First-principles data

r2SCAN+rVV10 shifted to the HSE06 gap predicts that PuRb₂Cl₅ in Pnma has a n (E ∥ a, λ = 589 nm) of 1.69, a n_b(589 nm) of 1.71 and a refractive index along the c axis at 589 nm of 1.69.
r2SCAN+rVV10 shifted to the HSE06 gap predicts that Bi6GeSe10 in R-3m has an ordinary refractive index at 589 nm of 6.15 and a refractive index along the c axis at 589 nm of 5.10.
r2SCAN+rVV10 shifted to the HSE06 gap predicts that C32H24N2O2 in C2 has a n_b(589 nm) of 1.89, a n(589 nm) at 5° from the a axis of 1.90 and a refractive index approximately perpendicular to (001) at a wavelength of 589 nm of 2.11.
r2SCAN shifted to the HSE06 gap gives YGdF₆ in P-6 an ordinary refractive index at 589 nm of 1.50 and a refractive index along the c axis at 589 nm of 1.52.
r2SCAN+rVV10 shifted to the HSE06 gap gives Tl2GeIBrCl2 in I4mm an ordinary refractive index at 589 nm of 2.89 and a refractive index along the c axis at 589 nm of 2.69.
r2SCAN+rVV10 shifted to the HSE06 gap gives Y₂LaTl₃S₆ in C2/m a n (E ∥ a, λ = 589 nm) of 2.72, a n_b(589 nm) of 2.73 and a n(589 nm, E ⊥ ab) of 2.81.
r2SCAN+rVV10 shifted to the HSE06 gap gives CsLiPm2S4 in Cmcm a n (E ∥ a, λ = 589 nm) of 2.41, a n_b(589 nm) of 2.35 and a refractive index along the c axis at 589 nm of 2.38.
r2SCAN shifted to the HSE06 gap predicts that PaCsTeO₆ in Imma has a n (E ∥ a, λ = 589 nm) of 1.87, a n_b(589 nm) of 1.90 and a refractive index along the c axis at 589 nm of 1.88.
r2SCAN+rVV10 shifted to the HSE06 gap predicts that C18H8CuF4N2O4 in P-1 has a n(589 nm) at 50° from the a axis of 1.59, a n(589 nm) at 35° from the b axis of 1.90 and a refractive index approximately perpendicular to (001) at a wavelength of 589 nm of 1.93.
r2SCAN shifted to the HSE06 gap gives CaPbGeO5 in C2/c a refractive index at 589 nm nearly parallel to a* of 1.98, a n_b(589 nm) of 2.01 and a n at 589 nm along the indicatrix axis 5° from the crystallographic c axis of 2.02.
r2SCAN shifted to the HSE06 gap gives YAsO₃ in P2₁/m a n at 589 nm along the indicatrix axis 6° from the crystallographic c axis of 2.14, a n_b(589 nm) of 2.17 and a refractive index at 589 nm nearly parallel to a* of 2.21.
r2SCAN shifted to the HSE06 gap predicts that SZO in R-3 has an ordinary refractive index at 589 nm of 1.96 and a refractive index along the c axis at 589 nm of 1.90.